Computed values

| formula | system | method | remark | result |
|---|---|---|---|---|
| Ge in place of one Co atom in the top plane of the ferromagnetic Co(0001) surface | - | BEEF-vdW on rescaled rev-vdW-DF2 geometries | the same calculation in rev-vdW-DF2 missed its lab check on pure metals | incorporation energy of Ge in place of Co with respect to crystalline Ge and ferromagnetic crystalline Co -1.16 eV; segregation energy relative to the equivalent site 4.0 Å below the surface (negative if this site is favored) -1.01 eV |
| substitutional Ti on the Ni site 4.4 Å below the Ni-terminated δ-Ni2Si(100) surface | lattice constants ordered b < a < c | BEEF-vdW on rescaled rev-vdW-DF2 geometries | the same calculation in rev-vdW-DF2 missed its lab check on pure metals; the clean slab may be magnetic | incorporation energy of Ti in place of Ni with respect to crystalline Ti and ferromagnetic crystalline Ni 0.15 eV |